LaTaO4 [I41/a], at 5 GPa by r2SCAN => change in volume -3.914 %
tetragonal cesium gold selenide (CsAuSe<sub>2</sub>) [P4/mbm], 0.5 GPa by HSE06 => change in volume -2.605 %
trigonal ZrTaSe<sub>2</sub>Te<sub>2</sub> [P-3m1], 0.5 GPa by r²SCAN+D3(BJ) => change in volume -1.497 %
trigonal Co-Au-Cu-In compound Co<sub>2</sub>AuCu<sub>2</sub>In [P3m1], 4 GPa by PBEsol => change in volume -2.303 %
rhombohedral Ge<sub>7</sub>Si<sub>6</sub>C<sub>3</sub> [R3m], 6 GPa by r2SCAN => change in volume -5.484 %
rhombohedral Mo<sub>5</sub>Al<sub>2</sub>C<sub>2</sub>N [R-3m], 15 GPa by r2SCAN => change in volume -6.390 %
C14H14B2N2O12Pt [P-1], at 1.5 GPa by r²SCAN+D3(BJ) (remark: doubtful: two programs disagree under rVV10) => change in volume -7.049 %
tetragonal Mo-Co-Ti compound MoCo<sub>2</sub>Ti [I4/mmm], 2.5 GPa by r2SCAN => change in volume -1.063 %
tetragonal Ti-Ag compound Ti<sub>2</sub>Ag<sub>3</sub> [I4/mmm], 10 GPa by r2SCAN => change in volume -6.905 %
hexagonal Mn-Sn compound Mn<sub>3</sub>Sn [P6<sub>3</sub>/mmc], 6 GPa by PBEsol => change in volume -3.216 %
tetragonal Cs<sub>2</sub>TaOBr<sub>5</sub> [I4mm], 4.5 GPa by HSE06 => change in volume -21.60 %
trigonal Hf<sub>2</sub>SnS<sub>4</sub>Se<sub>2</sub> [P3m1], 1 GPa by HSE06+D3 => change in volume -4.083 %
rhombohedral CIN [R3m], 2 GPa by HSE06+D3 => change in volume -18.96 %
triclinic C<sub>2</sub>H<sub>7</sub>N<sub>3</sub>O<sub>2</sub> [P-1], 3 GPa by r²SCAN+D3(BJ) => change in volume -9.100 %
tetragonal lanthanum silver titanium oxide (LaAgTiO<sub>4</sub>) [P4/nmm], 6 GPa by HSE06 => change in volume -4.172 %
trigonal In<sub>3</sub>NAs<sub>2</sub> [P3m1], 2 GPa by r2SCAN => change in volume -2.711 %
trigonal In<sub>4</sub>NPBi<sub>2</sub> [P3m1], 4 GPa by PBEsol => change in volume -9.299 %
hcp Cd [P63/mmc], at 3 GPa by r2SCAN (remark: doubtful: the k-mesh, or the interpolation on it, may be too coarse) => change in volume -6.332 %
hexagonal antimony pentachloride (SbCl<sub>5</sub>) [P6<sub>3</sub>/mmc], 1 GPa by HSE06+D3 => change in volume -10.43 %
Ag4CuAuNb2Te8 [I-4m2], at p = 4.5 GPa by HSE06 => change in volume -14.20 %
palmierite-type Ba<sub>3</sub>Nb<sub>2</sub>O<sub>8</sub>, 1.5 GPa by HSE06 => change in volume -2.098 %
C28H24N2O4S4 [P-1], at 1 GPa by r²SCAN+D3(BJ) (remark: doubtful: two programs disagree under rVV10) => change in volume -6.040 %
tetragonal CClN [I4mm], 3 GPa by HSE06+D3 => change in volume -22.94 %
orthorhombic CdSnSSe [Pmm2], 8 GPa by r²SCAN+rVV10 => change in volume -13.19 %
YV2Ru3 [P4/mmm], at 9 GPa by r2SCAN => change in volume -4.245 %
tetragonal indium monosulfide (InS) [I4/mmm], 1 GPa by HSE06 => change in volume -1.460 %
trigonal MoReS<sub>3</sub>Se [P3m1], 2 GPa by rev-vdW-DF2 => change in volume -4.116 %
Ga6Al2Se5S3 [P3m1], at 2 GPa by HSE06+D3 => change in volume -6.563 %
trigonal lithium hafnium chloride (LiHf<sub>2</sub>Cl<sub>6</sub>) [P-31m], 1.5 GPa by r2SCAN => change in volume -3.633 %
rhombohedral ordered CuS<sub>0.5</sub>Te<sub>0.5</sub> [R3m], 1.5 GPa by r2SCAN => change in volume -2.008 %
rhombohedral yttrium carbide (Y<sub>3</sub>C<sub>2</sub>) [R-3m], 1 GPa by r2SCAN => change in volume -1.794 %
tetragonal lead zirconium titanium oxide (Pb<sub>3</sub>ZrTi<sub>2</sub>O<sub>9</sub>) [P4/mmm], 6 GPa by r2SCAN => change in volume -3.055 %